Calculated properties

Al2Cu (I4/mcm, no. 140), vacancy-assisted gallium migration, substitutional on the Al site, paired with V_Al; r2SCAN; Bader charge of Ga (at the transition state): 0.04 e; magnetic moment of Ga (at the transition state): 0.0 μB; relaxation volume (at the transition state): 0.0 Å³; shortest Ga-Cu distance (at the transition state): 2.55 Å; shortest Ga-Al distance (at the transition state): 2.89 Å